Calculated properties

Task: estimate the LDA result for a 2D sheet of orthorhombic HRhS₂ (Pmn2₁) (2L) (remark: doubtful).
Answer: hole mass (harmonic mean over directions) 1.102 m_e

Q: What does PBEsol give for monoclinic Zn₄Sn₃SiP₈ (C2)?
A: The computed band gap is 1.1 eV.

In the lab, Y2S3 (monoclinic, P21/m) shows a band gap of 2.58 eV.
Task: estimate the rev-vdW-DF2 result for orthorhombic Y₂S₃ (Pnma).
Answer: computed smallest direct gap 0.617 eV

Task: estimate the BEEF-vdW result for neutral N at an interstitial site in orthorhombic RuRhAl₁₂ (Amm2) (calculated in a cell of 28 atoms).
Answer: density of states within about 0.4 eV of the Fermi level 0.286 states/eV per atom

Task: estimate the PBEsol result for the (001) surface plane of orthorhombic Mn₅Ga₆ (Immm) (t_film = 17.7 Å).
Answer: work function 4.5 eV

Task: estimate the HSE06 result for the (100) surface plane of orthorhombic Al₂PAs (Pmn2₁) (t_film = 9.8 Å).
Answer: computed smallest direct gap 2.581 eV

Q: What does TASK give for the neutral Al self-interstitial in cubic PuAl₃ (Pm3̄m) (calculated in a cell of 32 atoms)?
A: The density of states within about 0.4 eV of the Fermi level is 0.946 states/eV per atom, the net spin moment of the cell is 0.000 μB and the largest spin moment on one atom is 5.497 μB.

Q: What does PBEsol give for Ga incorporated on the N sublattice in orthorhombic CN (Pnnm) (sublattice concentration 1/24)?
A: The substitution energy is 6.0 eV.

Task: estimate the PBEsol result for the (010) surface plane of orthorhombic Sc₇Co₂Se₂ (Imm2) (t_film = 13.8 Å).
Answer: surface energy 1.9 J/m²

Q: What does r2SCAN give for Co incorporated on the Ir sublattice in cubic CrFe₄Ir (F4̄3m) (sublattice concentration 1/4)?
A: The lattice constant a is 6.751 Å, the mean distance from the doped site to its 16 nearest neighbours is 2.823 Å and the change in volume per atom is -0.840 %.

Task: estimate the TASK result for the (100) surface plane of monoclinic CaMgAuAl (C2/m) (t_film = 10.3 Å).
Answer: work function 1.8 eV

Task: estimate the TM result for a sheet of FeC6Sn2N6 (P-3) (1 layer) (remark: doubtful: the result may have an error that comes from the set-up or the analysis).
Answer: mean electron mass 1.04 electron masses

Q: What does r2SCAN give for AuBiAs (P213)?
A: The energy of formation is 0.0 eV per atom.

Task: estimate the LDA result for trigonal Ca₂PbBr₆ (P3̄1m) (remark: doubtful: it includes the strain energy of another functional's geometry).
Answer: energy of formation -2.0 eV per atom

Q: What does r2SCAN give for tetragonal Zr₁₅TaHg₁₆ (I4/mmm)?
A: The lattice constant a is 8.871 Å and the lattice constant c is 17.09 Å.

Q: What does r2SCAN+rVV10 give for a neutral C vacancy in Sn2Ge3C (Cm) (30-atom cell, from the pure elements) (remark: doubtful: it includes the strain energy of another functional's geometry)?
A: The defect formation energy is -1.4 eV.